EuOBr (europium oxybromide) in P4/nmm, No. 129 by r²SCAN+rVV10 => μ_0M_s 1.14 T, degree of spin polarisation at the Fermi energy 100 %
Ti6MnTe2 in P-62m by DFT (r2SCAN) => μ_0M_s 0.21 T, degree of spin polarisation at the Fermi energy -9 %
ZnIrRh$_{3}$ in C2/m, No. 12 by DFT (r2SCAN) => μ_0M_s 0.020 T, degree of spin polarisation at the Fermi energy -4 %
InCrBF$_{6}$ in P1, No. 1 by r²SCAN+U => μ_0M_s 0.32 T
NbV3Mn4 in Pmmm by DFT (r2SCAN) => μ_0M_s 0.18 T, degree of spin polarisation at the Fermi energy 18 %
Sn$_{2}$Sr$_{4}$N in I4$_{1}$/amd, No. 141 by DFT (r2SCAN) => μ_0M_s 0.031 T, degree of spin polarisation at the Fermi energy 31 %
Ni$_{2}$Co in C2/c, No. 15 by DFT (r2SCAN) => μ_0M_s 1.21 T, degree of spin polarisation at the Fermi energy -69 %
Cu$_{3}$Pt$_{12}$Mn in P4/mmm, No. 123 by DFT (r2SCAN) => μ_0M_s 0.24 T, degree of spin polarisation at the Fermi energy 3 %
Pd$_{3}$MnCa$_{2}$Sb$_{4}$ in P-4m2, No. 115 by DFT (r2SCAN) => μ_0M_s 0.20 T, degree of spin polarisation at the Fermi energy -13 %
Sc$_{5}$NCl$_{8}$ in C2/m, No. 12 by DFT (r2SCAN) => μ_0M_s 0.009 T, degree of spin polarisation at the Fermi energy 20 %
Ni$_{2}$FeTi in P4/mmm, No. 123 by DFT (r2SCAN) => μ_0M_s 0.46 T, degree of spin polarisation at the Fermi energy -87 %
Ca$_{2}$KCs$_{3}$F$_{9}$ in P-3m1, No. 164 by DFT (r2SCAN) => μ_0M_s 0.038 T, degree of spin polarisation at the Fermi energy -100 %
PuCs$_{3}$Cl$_{7}$ in Cm, No. 8 by r²SCAN+rVV10 => μ_0M_s 0.12 T
Sr7CaRh2O12 in R32 by DFT (r2SCAN) => μ_0M_s 0.073 T
RuTl$_{3}$Na$_{2}$O$_{6}$ in C2/m, No. 12 by DFT (r2SCAN) => μ_0M_s 0.084 T, degree of spin polarisation at the Fermi energy 47 %
CsCdNpSe3 in Cmcm by r²SCAN+rVV10 => μ_0M_s 0.24 T